First-principles data

## CsDyMo2O8 [P2/c, No. 13], T = 600 K
r²SCAN results
cubic anharmonic force as a percentage of the harmonic force at classical thermal displacements: 20
100 × τ_4ph⁻¹/τ_total⁻¹ for heat-carrying modes: 26
percentage contribution of tunneling to thermal conductivity: 53

## DyO4Ta [C2/c, No. 15]
r²SCAN results
root-mean-square displacement of Dy along one axis at 0 K: 0.029 angstrom
root-mean-square displacement of Ta along one axis at 0 K: 0.027 angstrom
root-mean-square displacement of O along one axis at 0 K: 0.054 angstrom

## F2O4SeSr2 [C2/c, No. 15], hole transport
r2SCAN + spin-orbit coupling results
maximum PF/τ at 300 K: 8.7 ×10¹⁰ W/(m K² s)
maximum PF/τ at 600 K: 14 ×10¹⁰ W/(m K² s)
maximum PF/τ at 900 K: 16 ×10¹⁰ W/(m K² s)

## GaGe3Zr2 [Amm2, No. 38]
r²SCAN results
median phonon energy weighted by contribution to the resistivity at 77 K: 18 meV